Calculated properties

HSE06 hybrid DFT gives Cu2ZnSiSe2S2 (Pc) a magnetization M of 0.00 μB per atom. HSE06 hybrid DFT gives orthorhombic Au2 Ba1 Se4 Si1 (I222, orthorhombic) a magnetization M of 0.00 μB per atom. rev-vdW-DF2 gives monoclinic S2 Te4 Zr3 (C2/m, monoclinic) a magnetization M of 0.00 μB per atom. HSE06 hybrid DFT predicts that rhombohedral Au1 Lu1 O2 (R-3m, rhombohedral) has a magnetization M of 0.00 μB per atom. r2SCAN meta-GGA gives rhombohedral Al2 C3 N6 (R-3c, rhombohedral) a magnetization M of 0.00 μB per atom. r2SCAN meta-GGA gives triclinic Li1 Mn6 O12 (P1, triclinic) a magnetization M of 0.00 μB per atom. HSEsol gives orthorhombic Ge1 O16 Pb7 (Immm, orthorhombic) a magnetization M of 0.00 μB per atom. HSE06 hybrid DFT gives tetragonal Li2 Mg1 Si1 Te4 (I-42m, tetragonal) a magnetization M of 0.00 μB per atom. r2SCAN meta-GGA gives LiZnF3 (R3c) a magnetization M of 0.00 μB per atom. r2SCAN meta-GGA predicts that Co2Al9 (P21/c) has a magnetization M of 0.00 μB per atom. r2SCAN meta-GGA gives trigonal Cu1 Mn2 O6 (P-31m, trigonal) a magnetization M of 0.33 μB per atom. r2SCAN meta-GGA gives monoclinic Li1 Na1 O4 Zn3 (Cm, monoclinic) a magnetization M of 0.00 μB per atom. HSE06 hybrid DFT gives Cs2SiH6 (Fm-3m) a magnetization M of 0.00 μB per atom. r2SCAN meta-GGA gives La4SiO2 (R-3m) (remark: the magnetic order is undecided) a magnetization M of 0.15 μB per atom. r2SCAN meta-GGA predicts that tetragonal ordered Sn0.25Ge0.5Si0.25 (P-4m2, tetragonal) has a magnetization M of 0.00 μB per atom. r2SCAN meta-GGA predicts that tetragonal Pt3 Sc2 Ti1 (P4/mmm, tetragonal) has a magnetization M of 0.00 μB per atom. r2SCAN meta-GGA gives tetragonal F5 K2 Na1 O1 Ti1 (I4mm, tetragonal) a magnetization M of 0.00 μB per atom. r2SCAN meta-GGA predicts that Ag8In (I4/mmm) has a magnetization M of 0.00 μB per atom. r2SCAN meta-GGA gives inverse spinel MgFe2O4 (P4_122, tetragonal) a magnetization M of 0.00 μB per atom. Measurements on MgFe2O4 (spinel, Fd-3m) find a saturation moment per atom of 0.157 μB (extrapolated to 0 K). r2SCAN meta-GGA gives tetragonal Be2 Ni1 (I4/mmm, tetragonal) a magnetization M of 0.12 μB per atom. HSE06 hybrid DFT predicts that LaP3O9 (C2221) has a magnetization M of 0.00 μB per atom. r2SCAN+rVV10 gives trigonal Li2 O9 Ti4 (P-3c1, trigonal) a magnetization M of 0.00 μB per atom. r2SCAN meta-GGA predicts that Mg6Ni16Ge7 (Fm-3m) has a magnetization M of 0.00 μB per atom. r2SCAN meta-GGA gives monoclinic Ca1 Cu1 Si2 (P2_1/m, monoclinic) a magnetization M of 0.00 μB per atom.